First-principles data

r2SCAN ΔSCF run on amorphous InGaZnO4 of low density (5.24 g/cm³), O atom (neighbours Zn at 1.95 Å (which has 4 O), Ga at 1.96 Å (4 O), In at 2.11 Å (5 O), In at 2.26 Å (6 O); 2.46 Å from the defect) at interstitial H (charge -1; as H on metal; nearest metals Ga at 1.6 Å, Ga at 1.8 Å, Ga at 2.6 Å, Zn at 2.7 Å and Zn at 3.4 Å) (remark: not checked against measurements; a learned potential made the glass; usually not the lowest form at this charge; without the cell's charged background, about 0.2 eV higher per unit of positive charge) finished: O 1s chemical shift in binding energy, referenced to the average of all O sites in the defect-free film = -0.37 eV